DFT results

Task: estimate the vdW-DF-cx result for MnP-type VS(110) (4.1 Å thick film) (remark: doubtful: it includes the strain energy of another functional's geometry).
Answer: surface energy σ 1.60 J/m^2

Q: What does BLYP give for a (10-10)-oriented film of MgPdGa (ca. 8 Å thick, in the ordered crystal's own setting)?
A: The vacuum work function is 3.84 eV.

Q: What does r2SCAN meta-GGA give for a Zn dopant on a Cd site (4-fold site) in Cd2OS (space group Pnma) (sublattice concentration 1/16)?
A: The a is 5.836 Å, the b is 3.710 Å, the lattice constant c is 13.73 Å, the average bond length at the dopant site (2 nearest neighbors) is 1.954 Å and the relative change in volume per atom is -1.862 %.

Task: estimate the r²SCAN+rVV10 result for a neutral Nb vacancy (site 3 of 5) in Ta2Nb9 (space group C2/m) (33-atom cell, Nb-rich).
Answer: ΔEf 3.13 eV

Q: What does HSE06 hybrid DFT give for FeAs4(001) (space group C2/m) (13.9 Å thick film) (remark: doubtful: it includes the strain energy of another functional's geometry)?
A: The surface energy σ is 1.65 J/m^2.

Task: estimate the r²SCAN+D3(BJ)+SOC result for a neutral Sc-on-Sn antisite (next to 4 Sc and 8 Sn) in LaScSn6 (space group P4/mmm) (32-atom cell, from the pure elements) (remark: doubtful: it includes the strain energy of another functional's geometry).
Answer: ΔEf -1.54 eV

Q: What does r2SCAN meta-GGA give for a Co dopant on a Pt site (next to 8 Cu and 4 Pt) in Pt5PdCu6 (space group P2/m) (sublattice concentration 1/10)?
A: The density of states within about 0.4 eV of the Fermi energy is 0.851 states/eV per atom, the spin polarisation of the electronic states near the Fermi level is -19.58 %, the net μ_spin per cell is 2.941 μB and the maximum local spin moment is 2.159 μB.

Q: What does r²SCAN+rVV10+SOC give for a Ge dopant on an In site in Ti5In2N3 (space group R-3m) (sublattice concentration 1/8) (remark: doubtful: it includes the strain energy of another functional's geometry)?
A: The substitution energy E_sub is -0.07 eV.

Task: estimate the DFT-LDA result for MgNbOsGa (space group F-43m).
Answer: calculated smallest valence-to-conduction band gap at the same k-point 0.831 eV

Q: What does LDA+U give for a Pt dopant on a Cu site in AuCuGa2O4 (space group P-6m2) (sublattice concentration 1/4) (remark: doubtful: the moment doesn't fit the electron count, so bands are partly filled on this k-mesh)?
A: The net μ_spin per cell is 0.821 μB and the maximum local spin moment is 0.268 μB.

Q: What does DFT (PBEsol) give for TlSbTeO6(11-20) (space group P312) (5.3 Å thick film)?
A: The surface energy σ is 0.69 J/m^2.

Q: What does MACE-MPA-0 (machine-learned potential) give for Hf2VMo3Si3 (space group Amm2)?
A: The ΔEf is -0.61 eV per atom.

Q: What does HSE06 hybrid DFT give for Pd3Ni3AgAu2In6 (space group R3)?
A: The calculated E_gap is 0.00 eV.

Task: estimate the HSE06 hybrid DFT result for KNaHg2Br6(11-20) (space group R-3) (3.6 Å thick film).
Answer: electron affinity (EA) 3.12 eV

Task: estimate the HSE12 result for K2YO6I(110) (space group Fm-3m) (8.7 Å thick film).
Answer: ionisation energy 6.77 eV

Task: estimate the DFT (PBEsol) result for a Rb dopant on a Ba site in Na3Ba3SbBi2 (space group P31m) (sublattice concentration 1/9).
Answer: substitution energy E_sub 1.69 eV

Q: What does HSE06 hybrid DFT give for Cd5STe4 (space group Cm)?
A: The a is 15.07 Å, the b is 4.546 Å, the lattice constant c is 11.13 Å, the calculated density is 5.539 g/cm3, the mean nearest-neighbour distance is 2.727 Å and the β (conventional cell) is 119.7 degrees.

Q: What does r2SCAN meta-GGA give for Ga substituting for Cd in cubic RbCdF3 (space group Pm-3m) (1 in 7)?
A: The substitution energy E_sub is 0.20 eV.

Q: What does MGGAC give for a two-dimensional crystal of ZrS2Br2 (space group P-1) (2-layer)?
A: The ionisation energy is 6.70 eV.

Task: estimate the r2SCAN meta-GGA result for La4N2O (space group R-3m).
Answer: a 3.671 Å, lattice constant c 38.38 Å, calculated density 6.668 g/cm3, mean nearest-neighbour distance 2.567 Å and shortest interatomic distance d_min 2.538 Å

Task: estimate the HLE16 result for the (010) surface of MgCu2In2S5 (space group Cm) (5.9 Å film).
Answer: calculated E_gap 0.00 eV

Task: estimate the DFT (PBEsol) result for a neutral O vacancy (site 3 of 3) in BaV2O6 (space group C2/m) (27-atom cell).
Answer: net μ_spin per cell 2 μB and maximum local spin moment 0.885 μB

Task: estimate the OFR2 result for an Au dopant on an Ag site in Zr5AgSn3 (space group P63/mcm) (sublattice concentration 1/4) (remark: doubtful: it includes the strain energy of another functional's geometry).
Answer: substitution energy E_sub -0.90 eV

Q: What does r²SCAN+rVV10 give for a Pb dopant on a Ta site in Ta2NbIn2Se6 (space group C2) (sublattice concentration 1/6) (remark: doubtful: it includes the strain energy of another functional's geometry)?
A: The substitution energy E_sub is 3.46 eV.

Q: What does DFT (PBEsol) give for a Ti dopant on a Pu site (6-fold site) in Pu5Os3 (space group C2/c) (sublattice concentration 1/20)?
A: The density of states within about 0.4 eV of the Fermi energy is 2.732 states/eV per atom, the spin polarisation of the electronic states near the Fermi level is 74.54 %, the net μ_spin per cell is 91.27 μB and the maximum local spin moment is 4.571 μB.

Task: estimate the DFT (PBEsol) result for a (110)-oriented film of Sc3AuAl2 (thickness ~10 Å, Zn replacing the outermost Al atoms).
Answer: mean nearest-neighbour distance 2.806 Å, vertical distance between the top and bottom atoms 7.278 Å and substituent–host nearest-neighbor distance in the film 2.781 Å

Q: What does r2SCAN meta-GGA give for Sr2TeSeV4O16 (space group C2/m)?
A: The CBM effective mass is 1.13 m₀.

Task: estimate the WC result for a Ti dopant on a vanadium site in CaV2O6 (space group C2/m) (sublattice concentration 1/6) (remark: doubtful: it includes the strain energy of another functional's geometry).
Answer: substitution energy E_sub 0.67 eV

Q: What does DFT-LDA give for a Bi dopant on a Pt site in CaF2-type PtAl2 (sublattice concentration 1/16) (remark: doubtful: it includes the strain energy of another functional's geometry)?
A: The substitution energy E_sub is 3.08 eV.

Task: estimate the r2SCAN meta-GGA result for Ag2HfP2 (space group C2/m).
Answer: a 6.874 Å, b 3.970 Å, lattice constant c 6.726 Å, calculated density 8.254 g/cm3, mean nearest-neighbour distance 2.579 Å and average distance from Ag to its 4 nearest neighbors 2.615 Å

Q: What does DFT (PBEsol) give for Ni4CuAl3(110) (space group P4/mmm) (6.1 Å thick film)?
A: The vacuum work function is 4.89 eV.

Q: What does DFT (PBEsol) give for a Bi dopant on a Te site in HfSnS2Te2 (space group Imma) (sublattice concentration 1/8)?
A: The a is 8.062 Å, the b is 7.671 Å, the lattice constant c is 11.65 Å, the average bond length at the dopant site (3 nearest neighbors) is 2.785 Å and the relative change in volume per atom is 11.90 %.